Computed values

We ran r²SCAN on orthorhombic ordered AlP0.5As0.25Sb0.25 (space group #25) (at p = 2 GPa) and found that its V/N is 22.5 Å³/atom.

In experiments on BeSe (F-43m), the band gap is 4.0 eV. We ran GW (G₀W₀@r2SCAN) on zinc-blende BeSe (space group F-43m) and found that its calculated E_g is 3.95 eV.

We ran r²SCAN on tetragonal ordered Rb0.75K0.25NaS (space group #107) and found that its V/N is 27.3 Å³/atom.

We ran DFT-LDA on NiAs-type SnCu (space group #194) (+2% biaxial strain parallel to (0001), zero out-of-plane strain) and found that its near-Fermi-level density of states (DOS, window half-width ≈ 0.2 eV) is 0.339 states/eV per atom and its ⟨v_F⟩ is 11.62 10⁵ m/s.

When orthorhombic Li3 P1 Se4 (space group #31) (at p = 3 GPa) is calculated with r²SCAN (remark: without LO-TO splitting), the ω_max(Γ) is 467 cm⁻¹.

Experimentally, MnSe2 (pyrite, Pa-3) has an ordered moment of 5 μB (for Mn). When 1T-MnSe2 is calculated with rVV10, the near-Fermi-level density of states (DOS, window half-width ≈ 0.2 eV) is 0.536 states/eV per atom, the ⟨v_F⟩ is 2.659 10⁵ m/s, the spin polarisation in the vicinity of the Fermi level is -21.42 % and the largest single-site spin moment (m_max) is 2.967 Bohr magnetons.

When Al5P4Sb (space group I-4m2) is calculated with PBEsol+D3(BJ), the formation energy is -0.37 eV atom⁻¹.

We ran AM05 on KMg4Sb3 (space group P4/mmm) and found that its CBM effective mass is 0.37 m_e.

We ran r²SCAN on triclinic Cs1 F6 Ga1 Sn1 (space group #1) and found that its mean electronic dielectric constant ε_∞ is 2.389 and its polarization-averaged long-wavelength refractive index is 1.546.

When Mo3Au2 (space group I4/mmm) (on the lattice of Ta3Au2) is calculated with r²SCAN, the lowest ω_opt(Γ) (< 0 if imaginary) is 76.06 cm⁻¹.

When Ta3Ti5 (space group P4/mmm) is calculated with GGA-PBEsol (remark: doubtful: it relaxed to a cell whose proportions differ from the given one's by over 8%), the near-Fermi-level density of states (DOS, window half-width ≈ 0.2 eV) is 1.954 states/eV per atom.

We ran HSE on CrP4 (space group Immm) (remark: doubtful: it relaxed to a cell whose proportions differ from the given one's by over 8%) and found that its near-Fermi-level density of states (DOS, window half-width ≈ 0.4 eV) is 0.193 states/eV per atom, its spin polarisation in the vicinity of the Fermi level is 1.97 %, its highest Γ-point phonon frequency of the simulation cell is 484.7 cm⁻¹ and its largest single-site spin moment (m_max) is 2.885 Bohr magnetons.